Calculated properties

ordered SrI1.5Cl0.5 (space group C2/m)
functional: r2SCAN+rVV10
hole mass (at 6° from the normal to the bc plane): 1.4 m_e
hole mass (along b): 2.0 m_e
hole mass (at 6° from c): 10 m_e

At3PZn3 (space group Pm)
functional: r2SCAN+rVV10
hole mass (along b): 0.39 m_e
hole mass (at 11° from a): 2.1 m_e
hole mass (at 11° from the normal to the ab plane): 2.6 m_e

F4MgMn (space group Cm)
functional: r2SCAN+U
hole mass (at 9° from c): 12 m_e
hole mass (along b): 28 m_e
hole mass (at 9° from the normal to the bc plane): 40 m_e

Na2O4SiZn (space group Pna21)
functional: r²SCAN
hole mass (along a): 4.8 m_e
hole mass (along c): 6.7 m_e
hole mass (along b): 7.8 m_e

CsNb2NdO7 (space group P4/mmm)
functional: r²SCAN
hole mass (in the ab plane): 1.8 m_e

AtK5O6 (space group C2/m)
functional: r²SCAN
hole mass (along [10−1]): 8.5 m_e
hole mass (along [101]): 11 m_e
hole mass (along b): 24 m_e

Cd5Cl12Ge (space group C2/m)
functional: r2SCAN+rVV10
hole mass (at 19° from a): 5.2 m_e
hole mass (along b): 5.7 m_e
hole mass (at 19° from the normal to the ab plane): 12 m_e

IPS (space group P212121)
functional: r2SCAN+rVV10
hole mass (along c): 1.2 m_e
hole mass (along b): 1.5 m_e
hole mass (along a): 2.5 m_e

scheelite-type KO4Tc
functional: r²SCAN
hole mass (in the ab plane): 6.9 m_e
hole mass (along c): 10 m_e

CePaS4 (space group I41/amd)
functional: r²SCAN
hole mass (in the ab plane): 13 m_e
hole mass (along c): 42 m_e

AsGeNaSe3 (space group P21/m)
functional: r2SCAN+rVV10
hole mass (along b): 0.36 m_e
hole mass (at 6° from the normal to the ab plane): 0.45 m_e
hole mass (at 6° from a): 4.6 m_e

MgMn2S4 (space group I41/amd)
functional: r²SCAN
hole mass (in the ab plane): 2.2 m_e
hole mass (along c): 0.46 m_e

Br4Tc (space group P2/c)
functional: r2SCAN+rVV10
hole mass (at 2° from c): 2.3 m_e
hole mass (at 2° from the normal to the bc plane): 6.4 m_e
hole mass (along b): 7.7 m_e

Cu3Zn(OH)6Cl2 (space group P-3m1)
functional: r2SCAN+rVV10
hole mass (in the ab plane): 1.7 m_e

CrPSSe3 (space group C2/m)
functional: r2SCAN+rVV10
hole mass (along b): 0.50 m_e
hole mass (normal to the bc plane): 1.3 m_e
hole mass (along c): 25 m_e

Br6LiNb (space group R-3)
functional: r2SCAN+rVV10
hole mass (in the ab plane): 2.8 m_e
hole mass (along c): 0.49 m_e